Calculated properties

Calculations on interstitial O adjacent to Al at the La position in A-La2O3 (charge +1, spin 1/2, about C1 symmetry, nucleus: O with 1 Al at 1.83 Å and 3 La at 2.49 to 2.58 Å, 2.4 Å from the atom with the most spin) with DD-PBE0 on HSE06 geometries yield an isotropic ¹⁷O hyperfine coupling a of -22.8 MHz, an axial ¹⁷O hyperfine coupling b (A∥ = a + 2b) of -18.7 MHz, a quadrupole coupling eQVzz/h of ¹⁷O of -1.49 MHz and a net spin on the atom (in its Voronoi cell) of 0.110 electrons.

With DD-PBE0 on HSE06 geometries, we obtain for S on O's site next to Zn on Ga's site in β-Ga2O3 (C2/m) (charge 0, spin 1/2, on the Ga site with 4 O at a mean 1.84 Å and the O site with 3 Ga at a mean 1.91 Å, about Cs symmetry, nucleus: O with 3 Ga at 1.84 to 1.95 Å, 2.89 Å from the atom with the most spin, mean of 2 alike) (remark: this charge is never the stable one) an isotropic ¹⁷O hyperfine coupling a of -13.9 MHz, an axial ¹⁷O hyperfine coupling b (A∥ = a + 2b) of -7.08 MHz, a quadrupole coupling eQVzz/h of ¹⁷O of 5.25 MHz and a net spin on the atom (in its Voronoi cell) of 0.041 electrons.

Calculations on a H interstitial adjacent to As at the Ge position in rutile GeO2 (charge +1, spin 1/2, about C1 symmetry, nucleus: O with 2 Ge at 1.88 to 1.89 Å and 1 As at 1.92 Å, 1.92 Å from the atom with the most spin) with HSE06 hybrid DFT (remark: this charge is never the stable one) yield an isotropic ¹⁷O hyperfine coupling a of -118 MHz, an axial ¹⁷O hyperfine coupling b (A∥ = a + 2b) of -14.1 MHz, a quadrupole coupling eQVzz/h of ¹⁷O of 8.18 MHz, a field-gradient asymmetry η of 0.31, a net spin on the atom (in its Voronoi cell) of 0.088 electrons and a net s spin on the atom (in its PAW sphere) of 0.013 electrons.

Calculations on Ta at the Zr position adjacent to Mg at the Zr position in m-O2Zr (charge 0, spin 1/2, about C1 symmetry, nucleus: O with 3 Zr at 2.03 to 2.18 Å, 2.92 Å from the atom with the most spin) with PBEsol on HSE06 geometries (remark: this charge is never the stable one) yield an isotropic ¹⁷O hyperfine coupling a of -2.58 MHz, an axial ¹⁷O hyperfine coupling b (A∥ = a + 2b) of -6.99 MHz, a quadrupole coupling eQVzz/h of ¹⁷O of -0.94 MHz and a net spin on the atom (in its Voronoi cell) of 0.044 electrons.

With PBEsol on HSE06 geometries, we obtain for Cu on Zn's site next to Sn on Zn's site in wurtzite ZnO (P63mc) (charge +2, spin 1/2, about C1 symmetry, nucleus: O with 1 Cu at 1.90 Å and 3 Zn at 1.97 to 2.00 Å, 1.9 Å from the atom with the most spin) an isotropic ¹⁷O hyperfine coupling a of -6.52 MHz, an axial ¹⁷O hyperfine coupling b (A∥ = a + 2b) of -14.0 MHz, a quadrupole coupling eQVzz/h of ¹⁷O of -1.61 MHz and a net spin on the atom (in its Voronoi cell) of 0.084 electrons.

Calculations on Y at the Hf position adjacent to Al at the Hf position in ordered Hf0.5Zr0.5O2 (#7) (polar orthorhombic phase, Hf and Zr in alternate (001) planes, charge -1, spin 1/2, about C1 symmetry, nucleus: O with 1 Zr at 2.06 Å, 1 Hf at 2.10 Å and 1 Y at 2.14 Å, 2.92 Å from the atom with the most spin) with PBEsol on HSE06 geometries (remark: this charge is never the stable one) yield an isotropic ¹⁷O hyperfine coupling a of -3.07 MHz, an axial ¹⁷O hyperfine coupling b (A∥ = a + 2b) of -5.25 MHz, a quadrupole coupling eQVzz/h of ¹⁷O of 1.45 MHz and a net spin on the atom (in its Voronoi cell) of 0.033 electrons.

Calculations on Ga on Si's site next to S on O's site in alpha-quartz SiO2 (P3221) (charge 0, spin 1/2, about C1 symmetry, nucleus: O with 2 Si at 1.61 to 1.62 Å, 3.07 Å from the atom with the most spin) with HSE06 hybrid DFT yield an isotropic ¹⁷O hyperfine coupling a of -3.65 MHz, an axial ¹⁷O hyperfine coupling b (A∥ = a + 2b) of -1.57 MHz, a quadrupole coupling eQVzz/h of ¹⁷O of -5.53 MHz, a field-gradient asymmetry η of 0.15, a net spin on the atom (in its Voronoi cell) of 0.009 electrons and a net p spin on the atom (in its PAW sphere) of 0.006 electrons.

With PBEsol on HSE06 geometries, we obtain for Zr at the Al position adjacent to Cl at the O position in α-Al2O3 (charge +1, spin 1/2, about C1 symmetry, nucleus: O with 3 Al at 1.85 to 2.04 Å and 1 Zr at 2.20 Å, 2.2 Å from the atom with the most spin) an isotropic ¹⁷O hyperfine coupling a of -2.42 MHz, an axial ¹⁷O hyperfine coupling b (A∥ = a + 2b) of -3.38 MHz, a quadrupole coupling eQVzz/h of ¹⁷O of 2.18 MHz and a net spin on the atom (in its Voronoi cell) of 0.039 electrons.

With PBEsol on HSE06 geometries, we obtain for Ti at the Hf position in HfO4Si (#141) (charge +1, spin 1/2, about C1 symmetry, nucleus: O with 1 Si at 1.67 Å and 1 Hf at 2.13 Å, with the most spin) an isotropic ¹⁷O hyperfine coupling a of -23.5 MHz, an axial ¹⁷O hyperfine coupling b (A∥ = a + 2b) of -64.7 MHz, a quadrupole coupling eQVzz/h of ¹⁷O of -6.08 MHz and a net spin on the atom (in its Voronoi cell) of 0.422 electrons.

With DD-PBE0 on HSE06 geometries, we obtain for W at the Hf position adjacent to Si at the Hf position in monoclinic HfO2 (charge -1, spin 1/2, about C1 symmetry, nucleus: O with 1 Si at 1.67 Å and 2 Hf at 2.11 to 2.19 Å, 4.89 Å from the atom with the most spin) (remark: may be spin-contaminated) an isotropic ¹⁷O hyperfine coupling a of 62.4 MHz, an axial ¹⁷O hyperfine coupling b (A∥ = a + 2b) of 8.51 MHz, a quadrupole coupling eQVzz/h of ¹⁷O of -3.34 MHz and a net spin on the atom (in its Voronoi cell) of -0.052 electrons.

With r2SCAN on HSE06 geometries, we obtain for Os on Ti's site in tetragonal SrTiO3 (I4/mcm) (charge 0, spin 1, about C1 symmetry, nucleus: O with 1 Ti at 1.93 Å, 1 Os at 2.00 Å and 4 Sr at 2.72 to 2.81 Å, 2.0 Å from the atom with the most spin) (remark: some of the distortion may be the host's own; in a test radical the isotropic part was over 25% off the all-electron value) an isotropic ¹⁷O hyperfine coupling a of -2.76 MHz and an axial ¹⁷O hyperfine coupling b (A∥ = a + 2b) of -3.19 MHz.

Calculations on P at the Si position adjacent to P at the Si position in zircon-type O4SiZr (charge +1, spin 1/2, about Cs symmetry, nucleus: O with 1 Si at 1.61 Å and 2 Zr at 2.19 to 2.21 Å, 2.21 Å from the atom with the most spin, mean of 2 alike) with r2SCAN on HSE06 geometries (remark: this charge is never the stable one; in a test radical the isotropic part was over 25% off the all-electron value) yield an isotropic ¹⁷O hyperfine coupling a of 1.55 MHz and an axial ¹⁷O hyperfine coupling b (A∥ = a + 2b) of -1.39 MHz.

Calculations on Mg at the Ti position adjacent to F at the O position in rutile O2Ti (charge 0, spin 1/2, about C1 symmetry, nucleus: O with 3 Ti at 1.93 to 2.00 Å, 2.71 Å from the atom with the most spin, mean of 2 alike) with r2SCAN on HSE06 geometries (remark: this charge is never the stable one; in a test radical the isotropic part was over 25% off the all-electron value) yield an isotropic ¹⁷O hyperfine coupling a of -4.97 MHz and an axial ¹⁷O hyperfine coupling b (A∥ = a + 2b) of -5.17 MHz.

With HSE06 hybrid DFT, we obtain for a H interstitial adjacent to Zr at the Y position in cubic O3Y2 (charge -1, spin 1/2, on the Y site with 6 O at a mean 2.28 Å, about C1 symmetry, nucleus: O with 4 Y at 2.24 to 2.31 Å, 4.08 Å from the atom with the most spin) an isotropic ¹⁷O hyperfine coupling a of -9.37 MHz, an axial ¹⁷O hyperfine coupling b (A∥ = a + 2b) of -2.16 MHz, a quadrupole coupling eQVzz/h of ¹⁷O of -0.81 MHz, a field-gradient asymmetry η of 0.44, a net spin on the atom (in its Voronoi cell) of 0.040 electrons and a net s spin on the atom (in its PAW sphere) of 0.001 electrons.

With DD-PBE0 on HSE06 geometries, we obtain for Li at the Mg position adjacent to B at the Mg position in rock salt MgO (charge +1, spin 1/2, about Cs symmetry, nucleus: O with 6 Mg at 2.08 to 2.14 Å, 2.89 Å from the atom with the most spin, mean of 2 alike) (remark: HSE06, which gave the structure, may spread the hole too far) an isotropic ¹⁷O hyperfine coupling a of -3.30 MHz, an axial ¹⁷O hyperfine coupling b (A∥ = a + 2b) of -5.36 MHz, a quadrupole coupling eQVzz/h of ¹⁷O of -0.69 MHz and a net spin on the atom (in its Voronoi cell) of 0.029 electrons.